{"compound": "RuO(acac)(a) → RuO(a) + acac(a) on ruthenium(10-11)", "system": "acac: acetylacetonate", "method": "optB88-vdW//rev-vdW-DF2", "remark": "this method puts whole depositions too far uphill", "reaction energy (each species adsorbed separately) [eV]": -0.12}
{"compound": "the reaction MoO2F2* + B* → MoO2F* + BF* on Mo(110)", "method": "rev-vdW-DF2", "remark": "this method puts whole depositions too far uphill", "reaction energy (each species adsorbed separately) [eV]": -0.64}